Calculated properties

amorphous InGaZnO4 cooled from the melt at 270 K/ps, O atom (bonded to 2 In, 1 Ga and 1 Zn; 3.92 Å from the defect) at an O vacancy holding one H (charge +1; as H on metal; the missing O was bonded to 1 In and 2 Zn; nearest metals Zn at 1.8 Å, In at 2.2 Å, Zn at 2.3 Å, In at 2.8 Å and Ga at 3.1 Å)
functional: LAK on r2SCAN geometries
remark: such values missed their lab check; a learned potential made the glass; includes a lasting rearrangement of the glass
electric quadrupole coupling constant C_Q of the O-17 nucleus: 2.30 MHz